First-principles data

Task: estimate the r2SCAN result for a neutral S vacancy (5-fold site) in Sn4S5 (I4/m) (36-atom cell, S-rich).
Answer: formation enthalpy 0.50 eV

Task: estimate the HSE06 result for neutral interstitial Bi in BiCa₂SbO₆ (R3) (40-atom cell, from the pure elements) (remark: doubtful: it includes the strain energy of another functional's geometry).
Answer: formation enthalpy 5.45 eV

Q: What does r2SCAN+D3(BJ) give for Si replacing As (site 1 of 4) in anorpiment (arsenic trisulfide) (P1̄) (1 in 16) (remark: doubtful: it includes the strain energy of another functional's geometry)?
A: The substitution energy E_sub is 0.03 eV.

Q: What does PBEsol give for M'-dysprosium tantalate (010) (10.9 Å film) (remark: not the ground state)?
A: The total magnetic moment per atom is 0.83 μB/atom.